Computed values

Crystal	Space group	Case	Functional	Remark	Result
the reaction CH3CH(CH3)OH* → CH3CH(CH2)OH* + H* on Mo(110) precovered with 4.5 N(CH3)2 per nm²	-	1.12 nm² cell	harmonic transition-state theory on RPBE//rev-vdW-DF2	the layer rearranges into a higher form than its reference, and a lower one may exist; may be too fast, as any rise to the separated fragments isn't counted; the reactant is unbound in this method, so this means little	log10 of the forward rate constant in s⁻¹ (200 °C) -12.9; log10 of the forward rate constant in s⁻¹ (300 °C) -8.9; log10 of the forward rate constant in s⁻¹ (400 °C) -6.0
bare Co(0001) surface	-	ordered monolayer of the phosphonic acid C10H6F17O3P (R-PO(OH)2 → RPO3H* + ½ H2, R = 1H,1H,2H,2H-perfluorodecyl), 3.81 molecules per nm², 2 per cell	rev-vdW-DF2	this kind of calculation missed its lab check; such tilts were far too large	mean tilt of the tails from the surface normal 24 degrees
one Mg atom filling a single Si vacancy 5.4 Å beneath the Sc-terminated (010) facet of ScSi	-	axes c < a < b	rev-vdW-DF2	-	height of Mg above the clean surface's top atoms -5.23 Å; displacement of Mg from the lattice site 0.16 Å; distance from Mg to the nearest Si 2.56 Å; distance from Mg to the nearest Sc 2.82 Å; Bader charge of Mg 0.39 e; largest displacement of a host atom 0.22 Å
thermal ALD of CuAl2 on Al/Cu-terminated θ-CuAl2(101) from Cu(hfac)2, then Al(CH3)3, then H2	-	doses: 10 Pa for 2 s then 100 Pa for 10 s then 100 Pa for 10 s, with 5 s purges, hfac: hexafluoroacetylacetonate	a mean-field microkinetic model on r2SCAN+rVV10//rev-vdW-DF2 (worse than guessing on published processes)	this model missed its lab check; the precursor already loosens a ligand as it lands; the model has no sink for the precursor's carbon, so any that stays limits growth; saturation is unsure, as dense layers rebuild the surface; the cycles deposit an excess of the co-reactant's metal, off the film's composition, with solid C favoured; the co-reactant alone keeps depositing its own metal; not yet steady	net Al growth per cycle (400 °C) 68 atoms/nm²; net Cu growth per cycle (400 °C) 0.78 atoms/nm²
gas-phase insertion MoCp2Cl2 + SiH2 → Mo(SiH2Cl)Cp2Cl	-	-	ωB97X-D3(BJ)	-	Hirshfeld charge on the Mo in the product 0.38 e; Hirshfeld charge on the Si in the product 0.13 e
zinc-blende indium phosphide	F4̄3m	Ru_In, net spin 1 μB at charge 0 and 2 μB at charge -1	HSE06 + one-dimensional multiphonon theory	other routes probably dominate; such values missed their lab check badly, and real capture can be far faster	direct multiphonon capture cross-section at 300 K (electron capture at charge 0) 4.4e-20 cm²; direct multiphonon capture cross-section at 150 K (electron capture at charge 0) 5.5e-20 cm²; direct multiphonon capture cross-section at 450 K (electron capture at charge 0) 3.5e-20 cm²; direct multiphonon capture coefficient at 300 K (electron capture at charge 0) 1.8e-12 cm³/s; activation energy of the capture cross-section near 300 K (electron capture at charge 0) -0.01 eV
elementary step SiHCl₃* → SiHCl₂* + Cl* at the Si/Ti-terminated (0001) surface of Ti₅Si₃	-	-	optB88-vdW//rev-vdW-DF2	the same calculation in rev-vdW-DF2 missed its lab check; the program warned about an electronic state; the saddle has no imaginary mode on a rigid slab; the barrier may be too low, as DFT didn't follow the whole path; it probably has a faster way to split	activation barrier from the adsorbed reactant 0.02 eV
gaseous BHI	-	name: hydridoiodoboron	binary-encounter-Bethe (BEB) theory on G0W0 levels//ωB97X-D3(BJ)	not checked against measurements	electron-impact ionization rate coefficient (Maxwellian electrons, kT = 2 eV) 4.2e-16 m³/s; electron-impact ionization rate coefficient (Maxwellian electrons, kT = 3 eV) 2.9e-15 m³/s; electron-impact ionization rate coefficient (Maxwellian electrons, kT = 5 eV) 1.6e-14 m³/s; electron-impact ionization rate coefficient (Maxwellian electrons, kT = 10 eV) 7e-14 m³/s
m-zirconia	-	Pd_Zr, charge -3, spin 1/2, about C1 symmetry, nucleus: Pd with 4 O at 2.09 to 2.26 Å, part of the defect and with the most spin	r2SCAN on HSE06 geometries	transition-metal guests' couplings missed their lab check; the orbital term is left out, and may be large	isotropic ¹⁰⁵Pd hyperfine coupling a 168 MHz; axial ¹⁰⁵Pd hyperfine coupling b (A∥ = a + 2b) 39.7 MHz
bare Au(111) surface	-	ordered monolayer of the phosphonic acid C2H7O3P (R-PO(OH)2 → RPO3H* + ½ H2, R = ethyl), 3.92 molecules per nm², 2 per cell	BEEF-vdW on rev-vdW-DF2 geometries	this kind of calculation missed its lab check; such changes were mostly too negative; without the herringbone reconstruction	change in work function on coating -0.51 eV
(0001) surface of β-Si₃N₄ bearing 6.0 NH₂ and 6.0 NH per square nanometer	-	band of the scissor of NH2 bonded to Hf and Si (mixed with the scissor of NH2 bonded to Hf; scissor of NH2 bonded to Si; 2 modes per cell) at the reacting site before the step N-H* + N-Hf(NH2)3* → (N)2Hf(NH2)2* + NH3 (earlier: HfCl4 binds at N-H and loses Cl as HCl, then NH3 replaces the grafted group's Cl with NH2, releasing HCl (three times)), 1.5 nm² cell	PBEsol	not checked against measurements	infrared intensity (per cell, field normal to the surface) 6.4 km/mol
tungstenite (tungsten disulfide)	P6₃/mmc	(Mo_W–Hᵢ) defect complex, 2H polytype, at the measured lattice, charge -1, Cs symmetry, local vibrational mode: the highest of 4, mainly a stretch of S-H	r2SCAN	rough, as the stretch pulls hard on its neighbours	harmonic wavenumber 1708 cm-1; harmonic wavenumber (D in place of the defect's H) 1221 cm-1; harmonic wavenumber (³⁴S in place of ³²S at an S 1.45 Å from the defect's H) 1707 cm-1
cubic indium arsenide (InAs)	F4̄3m	decohesion between adjacent (100) planes, cut between atomic planes 1.53 Å apart, with In outermost on one side and As on the other	PBEsol on rescaled r2SCAN geometries	not checked against measurements; may be of another magnetic state	peak traction (in rigid separation, estimated at r2SCAN's peak opening) 17.8 GPa
free-standing (111) slab of cubic (Fm-3m) HfO₂ with 5 cation layers	-	with 2 × (O replaced by 2 F) on each face per 44 Å² cell	PBEsol on r2SCAN+rVV10 geometries	not checked against measurements	energy of the crystal that it was cut from relative to the bulk monoclinic (P21/c) phase 203.4 meV per cation
rutile GeO₂:Mo (P42/mnm) with Mo_Ge on 4.17% of Ge sites, 1.5×10²¹ cm⁻³	-	periodic array of neutral dopants, at the undoped r2SCAN lattice, no spin-orbit coupling	TASK on r2SCAN geometries	not checked against measurements	dopant scattering potential for electrons (rms matrix element times cell volume, between states 0.73 Å⁻¹ apart and 1.54 eV from the band edge) 41 eV Å³
a-InZnO (In:Zn = 1:5)	-	O atom (bonded to 1 In and 3 Zn; to 1 In and 2 Zn without the defect; 3.79 Å from the defect) at an O vacancy (charge +2; the missing O was bonded to 2 In and 2 Zn; nearest metals Zn at 2.3 Å, Zn at 2.4 Å, In at 2.4 Å, In at 2.7 Å and Zn at 2.9 Å)	HSE06 on r2SCAN geometries	such values missed their lab check; a learned potential made the glass	quadrupole coupling C_Q of ¹⁷O 4.63 MHz
Ga vacancy near the SiO₂/GaN interface, polar faces	-	1.2 Å into the GaN from interface 2, the N face, (000-1), of GaN against SiO2, at a site bonded to 4 N	TASK	one site in one model; the defect moves or rebonds away from this site; includes a wider rearrangement of the stack; not converged with the cell's size; an unsure charge correction; the same calculation in HSE06 missed its lab check	transition level above valence band of GaN (0/-3) 1.67 eV
amorphous InGaZnO_x (In/Ga/Zn molar ratio 1/4/1)	-	O atom (bonded to 1 In and 2 Ga at 1.82 to 2.10 Å), defect-free, quenched sample 7	HSE06 on r2SCAN geometries	such values missed their lab check; a learned potential made the glass	quadrupole coupling C_Q of ¹⁷O 5.03 MHz
cubic tantalum carbide (TaC)	Fm3̄m	Arᵢ, another low site, Ar takes a site of C and pushes that atom out, Ar next to 6 Ta and 6 C, host C displaced off the lattice sites, 0.40 Å from the nearest ideal C site	r2SCAN	-	shortest Ar-Ta distance 2.39 Å; shortest Ar-C distance 2.43 Å
orthorhombic zirconium disilicide (ZrSi₂)	Cmcm	C bound to the Si vacancy, the lowest of the inequivalent Si sites, C next to 2 Si	r2SCAN	rough, from a coarse k-mesh	relaxation volume -10.3 Å³
orthorhombic-phase Hf₀.₅Zr₀.₅O₂ with TiN(111) top and bottom electrodes and 5.6 O atoms added per nm²	-	O atom (bonded to 1 Ti at 1.92 Å and 2 Zr at 2.00 to 2.06 Å; 2.5 Å from the defect's centre; 1.9 Å into the orthorhombic Hf0.5Zr0.5O2 from the electrode's outer plane that the polarization points away from) at interstitial N (1.4 Å outside the electrode's outer plane that the polarization points away from) in a stack	PBEsol ΔSCF on r2SCAN geometries	atoms' shifts narrowly missed their lab check; one small model of the interface; the oxide has a head-to-head domain wall; includes a wider rearrangement of the stack; atoms move off their sites; the oxide's binding energies are probably too high	core-level O 1s binding energy (from the Fermi level, calibrated to one measured line) 530.18 eV
hydroxylated α-Al₂O₃(0001) with 15.3 bridging OH/nm²	-	reaction Ru(chd)(CO)3 → Ru(chd)(CO)2* + CO (neutral ligand's displacement; chd = 1,3-cyclohexadiene), 1.37 nm² cell	r2SCAN+rVV10	not checked against measurements; a higher saddle may lie on the way; a lower path may exist; the path ends above the lowest product, and the step's own rise may be far lower; the saddle may be that of another motion	overall barrier (largest rise from any state to a later one, desorption included) 2.03 eV
interstitial In in amorphous TiB₂	-	relaxed from the largest voids, mean over sites	r2SCAN	this method missed its lab check; a learned potential made the glass; some hops end in hardly any well; the glass settled further at some sites; single hops understate the barrier to diffusion	barrier of the easiest single hop 3.15 eV
aqueous Si–Si hydrolysis of the silicon model cluster Si(OH)₃–SiF₃	-	3 further explicit waters, in pure water, an alternative to the lowest path found, associative path	PBE0-D3(BJ)/SMD//B3LYP-D4	this method missed its lab check	Gibbs energy barrier at 25 °C (largest rise from the reactants or any minimum reached first) 59.7 kJ/mol